Computed values

With PBEsol, we obtain for TiTa4W5 in P4/mmm (remark: doubtful: two programs disagree under PBEsol) a n at 589 nm of 2.908, a k at 589 nm of 2.980 and a k at 193 nm of 3.344.
With PBEsol, we obtain for VMo2 in P21/m (remark: doubtful: two programs disagree under PBEsol) a n at 589 nm of 3.960, a k at 589 nm of 4.172 and a k at 193 nm of 3.007.